DFT results

r2SCAN+rVV10 run on CsYTe2 [R-3m] finished: valence-band hole effective mass within the ab plane = 0.39 m_0, mh* along c = 2.8 m_0
r2SCAN+rVV10 run on C₁₀H₁₅Cl₂N₃Zn [#2] finished: mh* (5° from a) = 2.7 m_0, hole effective mass along a direction 21° from [111] = 5.7 m_0, hole effective mass along a direction 16° from [01−1] = 42 m_0
r2SCAN+U run on CoMnP4O12 [C2/c] finished: hole effective mass along a direction 9° from [101] = 47 m_0
r2SCAN+rVV10 run on ordered In₀.₅Ga₀.₅Br [#11] finished: hole effective mass along the b axis = 0.18 m_0, mh* (8° from c) = 0.41 m_0, hole effective mass at 8° from the normal to the bc plane = 0.81 m_0
r2SCAN+rVV10 run on 2H-lanthanum(II) bromide finished: valence-band hole effective mass within the ab plane = 0.84 m_0
r2SCAN meta-GGA run on NaYGe₂O₆ [#15] finished: hole effective mass along a direction 20° from [10−1] = 4.9 m_0, hole effective mass along the b axis = 6.5 m_0, hole effective mass along a direction 14° from [101] = 21 m_0
r2SCAN meta-GGA run on LaZrSbO6 [P-31c] finished: valence-band hole effective mass within the ab plane = 5.4 m_0, mh* along c = 6.8 m_0
r2SCAN meta-GGA run on YTiNbO6 [P-31c] finished: valence-band hole effective mass within the ab plane = 4.0 m_0, mh* along c = 1.7 m_0